Calculated properties

r²SCAN gives lithium hexafluoroantimonate(V) (LiSbF6) (space group #148) a formation energy from the elements of -2.7 eV per atom.
mBEEF gives HfSb (hafnium antimonide) (space group #198) a formation energy from the elements of -0.6 eV per atom.
BEEF-vdW predicts that the Y-Pt-Al compound YPt5Al2 (space group #139) (remark: doubtful: it includes the strain energy of another functional's geometry) has a formation energy from the elements of -1.1 eV per atom.
MACE-MPA-0 (machine-learned potential) predicts that a nanosheet of Zr4SnSe10 (zirconium tin selenide) (space group #12) (thickness 1 layer) (remark: doubtful: it includes the strain energy of another functional's geometry) has a formation energy from the elements of -1.1 eV per atom.
GGA-PBEsol predicts that AlBP2 (space group #31) has a formation energy from the elements of -0.3 eV per atom.
r²SCAN gives ordered CsI0.5Br1.5 (space group #8) a formation energy from the elements of -1.5 eV per atom.
SevenNet-0 (machine-learned potential) predicts that the Pd-Cu compound PdCu8 (space group #139) has a formation energy from the elements of 0.0 eV per atom.
GGA-PBEsol gives Rb2TlBr3 (rubidium thallium bromide) (space group #71) a formation energy from the elements of -1.5 eV per atom.
rMS-RPBEl gives ordered Hf0.75Zr0.25O2 (space group #6) (remark: doubtful: it includes the strain energy of another functional's geometry) a formation energy from the elements of -3.2 eV per atom.
r²SCAN predicts that Ti5O2 (titanium oxide) (space group #15) has a formation energy from the elements of -1.7 eV per atom.
MS-PBEl predicts that TiWB2 (titanium tungsten boride) (space group #26) (remark: doubtful: it includes the strain energy of another functional's geometry) has a formation energy from the elements of -0.8 eV per atom.
GGA-PBEsol gives CaNi2Ga2 (space group P4/nmm) a formation energy from the elements of -0.4 eV per atom.
RPA@r2SCAN predicts that the V-Cr-Pd compound VCr5Pd2 (space group #115) (remark: doubtful: it includes the strain energy of another functional's geometry) has a formation energy from the elements of 0.1 eV per atom.
SCAN+rVV10 gives Ti2La2SiO9 (space group #12) (remark: doubtful: it includes the strain energy of another functional's geometry) a formation energy from the elements of -3.7 eV per atom.
GGA-PBEsol predicts that the Sc-Ru-Ga-Zn compound Sc3RuGa2Zn3 (space group #189) has a formation energy from the elements of -0.4 eV per atom.
GGA-PBEsol gives Pd4Au3Sn (space group I4/mmm) a formation energy from the elements of -0.3 eV per atom.
r2SCAN+SOC predicts that the Y-Sc-Au compound Y2ScAu2 (space group #127) (remark: doubtful: it includes the strain energy of another functional's geometry) has a formation energy from the elements of -0.8 eV per atom.
r²SCAN predicts that the Sc-Ir-Ni-Cu compound Sc4IrNi2Cu (space group #166) has a formation energy from the elements of -0.6 eV per atom.
rVV10 predicts that a nanosheet of ordered ZrS0.5Se0.5Te (space group #6) (thickness 1 layer) has a formation energy from the elements of -1.1 eV per atom.
MS-B86bl gives ordered LiAl0.25Ga0.75Se2 (space group #119) (remark: doubtful: it includes the strain energy of another functional's geometry) a formation energy from the elements of -0.9 eV per atom.
PET-OMAD-S (machine-learned potential) gives ordered Zr0.75Ti0.25PtPd2 (space group #139) a formation energy from the elements of -0.9 eV per atom.
N12 gives Sc3Mn2IrGe3 (scandium manganese iridium germanide) (space group #38) a formation energy from the elements of -0.8 eV per atom.
DFT-LDA predicts that V9Te2Se6 (space group #1) (remark: doubtful: it includes the strain energy of another functional's geometry) has a formation energy from the elements of -0.6 eV per atom.
DFT-LDA predicts that GaTi4GeN2 (space group #187) (remark: doubtful: it includes the strain energy of another functional's geometry) has a formation energy from the elements of -1.5 eV per atom.